{"formula": "H interstitial in an amorphous In-Mg mixed oxide (In:Mg = 5:1 by moles of metal)", "case": "18 sampled electron trap sites, EF at the CBM", "xc": "HISS", "remark": "a learned potential made the glass; not checked against measurements", "share of sites whose stable charge is +1 [%]": 100}